Calculated properties

With r2SCAN+rVV10, we obtain for the band of the bend of CH bonded to two C and Hf (the 2nd highest in wavenumber of 6 such; 2 modes per cell) at the reacting site after the step O-H* + HfCp2Cl2 → O-Hf(C5H5)2Cl* + HCl on OH-terminated α-cristobalite SiO2(101) with 4.9 single Si-OH groups per nm² (cell area 1.6 nm²) (remark: such values missed their lab check in r2SCAN+rVV10; the product may have lower forms) an intensity-weighted average harmonic wavenumber of 1282 cm-1 and a harmonic freq. (deuterated, H → D) of 1006 cm-1.
With DFT-r2SCAN, we obtain for a Be interstitial defect adjacent to Mn incorporated on the Ga sublattice in hexagonal gallium mononitride (charge +2, Cs symmetry, local vibrational mode: the 5th highest of 7, in a phonon gap) (remark: its lab check passed, but had no case like this) a wave number within the harmonic approximation of 487 cm-1.
With RPBE at r2SCAN's lattice, we obtain for a Se-site vacancy adjacent to Li incorporated on the Zn sublattice in zinc-blende ZnSe (charge -1, C3v symmetry, local vibrational mode: the only one, 2-fold degenerate) (remark: the structure may be metastable in r2SCAN) an ω_harm (64-site cell, 1 k-point) of 370 cm-1.
Calculations on the band of the antisymmetric N-C stretch of CH2 bonded to C and N (mixed with the rock of CH3 bonded to C; one mode per cell) at the reacting site before the step O-SiH2(NEt2)* + H2O → O-SiH2(OH)* + HNEt2 (earlier: SiH2(NEt2)2 binds at O-H and loses NEt2 as HNEt2) on amorphous InGaZnO4 slab bearing 6.9 OH per square nanometer of surface (cell area 1.2 nm²) with r2SCAN+rVV10 (remark: such values missed their lab check in r2SCAN+rVV10; one small patch, and a learned potential made the glass) yield a wave number (harmonic) of 1180 cm-1.